Simulation summary

At the GGA-PBEsol level, NaAuSe2 (space group C2/m) shows a ΘD (elastic) of 163.2 K. At the PET-MAD-S 1.6 (machine-learned potential) level, orthorhombic Sn2Si5C (space group Cmm2, no. 35) shows a ΘD (elastic) of 419.6 K. According to GGA-PBEsol, marcasite-type FeSe2 (space group Pnnm, no. 58) (at 2 gigapascals) has a ΘD (elastic) of 493.5 K. Measurements on FeSe2 (Pnnm) at ambient pressure find a Debye temperature of 366 K (calorimetric). At the GGA-PBEsol level, monoclinic MgSnSiO5 (space group Cc, no. 9) shows a ΘD (elastic) of 561.0 K. At the GGA-PBEsol level, AlPt2In (space group Cmcm) shows a ΘD (elastic) of 260.2 K. At the PET-OMAD-S (machine-learned potential) level, monoclinic InGa3Al2N6 (space group Cm, no. 8) shows a ΘD (elastic) of 588.4 K. According to r²SCAN, tetragonal WMoRu2 (space group P4/mmm, no. 123) has a ΘD (elastic) of 406.5 K. At the GGA-PBEsol level, rhombohedral Rb2MgC2O6 (space group R-3m, no. 166) shows a ΘD (elastic) of 370.2 K. According to r²SCAN, HfSnO4 (space group Cmmm) has a ΘD (elastic) of 517.9 K. According to BEEF-vdW, NbRuCo2 (space group P4/mmm) has a ΘD (elastic) of 492.0 K. At the HSE level, tetragonal Cu3Ir (space group I4/mmm, no. 139) shows a ΘD (elastic) of 303.1 K. At the GGA-PBEsol level, Al2In2GaN5 (space group R-3m) shows a ΘD (elastic) of 667.2 K. According to GGA-PBEsol, rhombohedral KGeP (space group R3m, no. 160) has a ΘD (elastic) of 328.4 K. At the GGA-PBEsol level, rhombohedral CsScSeTe (space group R3m, no. 160) shows a ΘD (elastic) of 217.5 K. According to GGA-PBEsol, tetragonal Mg2PbSiP4 (space group I-4, no. 82) has a ΘD (elastic) of 315.3 K. According to PET-OMat-S (machine-learned potential), orthorhombic Cs2Pb2I5Br (space group Amm2, no. 38) has a ΘD (elastic) of 99.58 K. According to GGA-PBEsol, rhombohedral CdZn4S5 (space group R3m, no. 160) has a ΘD (elastic) of 316.9 K. According to HSE, tetragonal Al3N2P (space group I-4m2, no. 119) has a ΘD (elastic) of 739.9 K. According to GGA-PBEsol, trigonal BaMgSbH (space group P3m1, no. 156) has a ΘD (elastic) of 261.4 K. At the GGA-PBEsol level, trigonal BaZnOTe (space group P3m1, no. 156) shows a ΘD (elastic) of 211.5 K. At the GGA-PBEsol level, rhombohedral CsRbSn2O3 (space group R-3m, no. 166) shows a ΘD (elastic) of 226.6 K. At the HISS level, rhombohedral YCd2AsO6 (space group R3, no. 146) shows a ΘD (elastic) of 511.6 K. According to GGA-PBEsol, rhombohedral CaBi2ZrO6 (space group R-3, no. 148) has a ΘD (elastic) of 349.7 K. According to BEEF-vdW, rhombohedral RbAgF2 (space group R-3m, no. 166) has a ΘD (elastic) of 108.2 K.